Simulation summary

A Si dangling bond (backed by three Si, a model of the Pb1 centre) with added S near the interface of Si(001)/SiO2 system (0.7 Å on the silicon side of interface no. 2) was studied in HSE06 (remark: one site in one model; the passivant also bonds to other atoms), where its spin-only total magnetic moment of the supercell, charge state 0 equals 1 μ_B, its nearest-neighbor distance of the S atom, to Si, charge state 0 equals 2.08 Å, its IAO atomic charge of S for the defect in charge state 0 equals -0.36 e and its largest Hirshfeld atomic magnetic moment, on S, in charge state 0 equals 0.31 μ_B.
Interstitial sodium (Na_i) in zinc-blende ZnSe in F-43m was studied in DD-RSH-CAM, where its d_min(Na–Zn), q = +1 equals 2.67 Å.
layered hexagonal Ga0.75Sc0.25N doped with 8.33 cat% Gd, held flat (0 GPa, Ga32Sc12Gd4N48 quasirandom supercell, single configuration) was studied in r2SCAN+rVV10 (remark: not checked against measurements), where its cell parameter a equals 3.477 Å and its c-axis lattice parameter equals 4.627 Å.
Within PBEsol, an adsorbed nickel cluster of 4 atoms on clean GaN(10-10) (without surface reaction) (remark: the same calculation in r2SCAN+rVV10 missed its lab check) is found to have an energy of the heaped or upright form less the flat-lying form of 0.74 eV.
Within PBEsol, the band of the symmetric N-H stretch of NH2 bonded to Hf and Si (one mode per cell) at the reacting site after the step N-H* + Hf(NMe2)4 → N-Hf(NMe2)3* + HNMe2 on β-Si3N4(0001) with surface densities of 6.0 nm⁻² for NH2 and 6.0 nm⁻² for NH (1.5 nm² supercell) (remark: not checked against measurements; the product may have lower forms; rough, from few k-points) is found to have a sum of the two in-plane components of the infrared intensity per cell of 24 km/mol.
Within PBEsol + Boltzmann transport with electron-phonon scattering, Pd3In in Pm-3m (remark: the same calculation in r2SCAN missed its lab check on Hall coefficients for a constant mean free path; may not be converged) is found to have an ordinary low-field Hall coefficient RH at 295 K (negative for electrons) of 0.001 ×10⁻¹⁰ m³/C.
the gas-phase dissociation GaMe(OSiMe3) → Ga(OSiMe3) + CH3 was studied in r2SCAN-D4//ωB97X-D3(BJ) (remark: not checked against measurements), where its D_0 equals 0.80 eV.
The reaction Hf(NMe2)4 → Hf(NMe2)3* + NMe2* (Hf(NMe2)4 = tetrakis(dimethylamido)hafnium) at a full inhibitor layer of (dimethylamino)trimethylsilane (bound by SiMe3(NMe2) → SiC3H9* + C2H6N*; 1.3 per nm²), less one molecule per cell, on pristine C54-TiSi2(001) (1.57 nm² surface unit cell) was studied in r2SCAN+rVV10 (remark: the slab has a lower form), where its Hf–N distance between the reacting atoms in the transition state equals 3.15 Å, its Hf–Si distance between the reacting atoms in the transition state equals 2.57 Å and its N–Si distance between the reacting atoms in the transition state equals 3.45 Å.